First-principles data

Compound, Symmetry, System, Theory, Remark, Frequency of the lowest Γ-point optical mode (negative values denote imaginary frequencies) [cm-1]
Cs4AuCuAs2, C2/m, -1.5% uniaxial strain along [100], PBEsol, -, 35.22
orthorhombic Co₄Zr₃Ge₄, Immm, ε_biax = -2.4% in the (001) plane, PET-OMat-S (machine-learned potential), -, 94.87
LaAuCdGe2, I-4m2, -, MACE-MPA-0 (machine-learned potential), -, 32.71
tetragonal Na₂AsH, I4mm, -, PBEsol, doubtful: two programs disagree under PBEsol, 123.8
ZrRhAu2, P4/mmm, -, BEEF-vdW, -, 79.02
tetragonal RhNb, P4/mmm, sheared by +3.6% between the [100] and [001] axes, PBEsol, -, 152.0
C49 hafnium digermanide, -, uniaxially strained by -1% along [001], MACE-MPA-0 (machine-learned potential), -, 74.46
tetragonal diplatinum silicide, -, sheared by +1.8% between the [110] and [001] axes, HISS, -, 146.5
trigonal PbCoRuO₆, P312, at 8 gigapascals, r2SCAN, -, 103.4
tetragonal AlCoTi, I4mm, -, EAM (force field), doubtful: it relaxed to a cell whose proportions differ from the given one's by over 8%, 176.2
CdSc3N, Pm-3m, -, r2SCAN, -, 140.2
tetragonal Bi₄Sn₂CdBe, I4̄, -, PBEsol, -, 26.73
cubic AlZr₃C, Pm3̄m, -, HSE06, -, 166.8
hexagonal Ru₃Hf₃BP₂, P6̄2m, -, PET-OMat-S (machine-learned potential), -, 97.79
orthorhombic AlPd₂, Cmc2₁, -, PBEsol, -, 62.57
monoclinic Bi₂SnIn₂, C2/m, ε_biax = -1% in the (100) plane, PBEsol, -, 21.14